telluropalladinite (Pd9Te4) by r2SCAN meta-GGA -> spectral bandwidth of optical hyperbolicity 0.00 eV, chroma C* 6.7, L* colour parameter 78, color coordinate a* 2, CIE 1976 colour parameter b* 7, minimum ħω_p over polarizations 1.40 eV
Rh5V3 (Amm2) by r2SCAN meta-GGA -> spectral bandwidth of optical hyperbolicity 0.00 eV, chroma C* 0.0, L* colour parameter 87, color coordinate a* 0.00, CIE 1976 colour parameter b* 0.0, minimum ħω_p over polarizations 2.80 eV
Zr3O (R-3c) by r2SCAN meta-GGA -> spectral bandwidth of optical hyperbolicity 0.00 eV, chroma C* 3, L* colour parameter 78, color coordinate a* 0.00, CIE 1976 colour parameter b* 3, minimum ħω_p over polarizations 1.78 eV
Hf2NbIn (P4/mmm) by r2SCAN+rVV10 -> spectral bandwidth of optical hyperbolicity 0.00 eV, chroma C* 6, L* colour parameter 73, color coordinate a* 4, CIE 1976 colour parameter b* -4, minimum ħω_p over polarizations 3.24 eV
stannite copper cadmium tin selenide (I-42m) by r2SCAN+rVV10 -> spectral bandwidth of optical hyperbolicity 0.00 eV, chroma C* 2, L* colour parameter 57, color coordinate a* -1, CIE 1976 colour parameter b* -2, solar absorptance of a flat surface 71 %
Al4Co5Mn (P4/mmm) by r2SCAN meta-GGA -> spectral bandwidth of optical hyperbolicity 0.00 eV, chroma C* 1, L* colour parameter 73, color coordinate a* 1, CIE 1976 colour parameter b* 0.0, minimum ħω_p over polarizations 2.52 eV
Ga7Pt4Tb3 (C2/m) by r2SCAN meta-GGA -> spectral bandwidth of optical hyperbolicity 0.00 eV, chroma C* 4, L* colour parameter 82, color coordinate a* -1, CIE 1976 colour parameter b* 4, minimum ħω_p over polarizations 2.62 eV
CSiZr3 (Cmcm) by r2SCAN meta-GGA -> spectral bandwidth of optical hyperbolicity 0.00 eV, chroma C* 2, L* colour parameter 72, color coordinate a* -1, CIE 1976 colour parameter b* 1, minimum ħω_p over polarizations 2.95 eV
SbSnTi (Fddd) by r2SCAN meta-GGA -> spectral bandwidth of optical hyperbolicity 0.00 eV, chroma C* 2, L* colour parameter 78, color coordinate a* 0.00, CIE 1976 colour parameter b* 2, minimum ħω_p over polarizations 2.78 eV
Co2HoSi2 (I4/mmm) by r2SCAN+rVV10 -> spectral bandwidth of optical hyperbolicity 0.00 eV, chroma C* 6, L* colour parameter 72, color coordinate a* 5, CIE 1976 colour parameter b* 4, minimum ħω_p over polarizations 3.49 eV
GaNiSn (F-43m) by r2SCAN meta-GGA -> spectral bandwidth of optical hyperbolicity 0.00 eV, chroma C* 14, L* colour parameter 78.7, color coordinate a* -8, CIE 1976 colour parameter b* -12, minimum ħω_p over polarizations 7.40 eV
Sr3Pt3Si (Pmmn) by r2SCAN meta-GGA -> spectral bandwidth of optical hyperbolicity 0.00 eV, chroma C* 5, L* colour parameter 74, color coordinate a* 5, CIE 1976 colour parameter b* -1, minimum ħω_p over polarizations 1.92 eV
HfNSc (P-6m2) by r2SCAN meta-GGA -> spectral bandwidth of optical hyperbolicity 0.00 eV, chroma C* 8, L* colour parameter 74, color coordinate a* 0.00, CIE 1976 colour parameter b* 8, minimum ħω_p over polarizations 2.13 eV
Co2In4Sc5 (Pbam) by r2SCAN meta-GGA -> spectral bandwidth of optical hyperbolicity 0.00 eV, chroma C* 1, L* colour parameter 76, color coordinate a* 1, CIE 1976 colour parameter b* -1, minimum ħω_p over polarizations 1.72 eV
Pt3Si2 (Cmcm) by r2SCAN meta-GGA -> spectral bandwidth of optical hyperbolicity 0.00 eV, chroma C* 4, L* colour parameter 76, color coordinate a* 3, CIE 1976 colour parameter b* 3, minimum ħω_p over polarizations 4.31 eV
Ge2Pd13 (P-1) by r2SCAN meta-GGA -> spectral bandwidth of optical hyperbolicity 0.00 eV, chroma C* 5, L* colour parameter 83, color coordinate a* 1, CIE 1976 colour parameter b* 5, minimum ħω_p over polarizations 3.54 eV